An In atom (bonded to 5 O and 1 H; to 6 O without the defect; 1.96 Å from the defect) at an O vacancy holding one H (charge +1; as H on metal; the missing O was bonded to 2 Ga and 1 Zn; nearest metals Ga at 1.8 Å, Ga at 2.0 Å, Zn at 2.7 Å, Zn at 2.9 Å and Zn at 3.2 Å) in amorphous InGaZnO4 cooled from the melt at 3 K/ps was studied in DFT-r2SCAN (remark: such values missed their lab check, which had only other elements; a learned potential made the glass), where its ¹¹⁵In nuclear quadrupole coupling constant (C_Q) equals -153 MHz and its asymmetry parameter of the nuclear quadrupole interaction equals 0.58.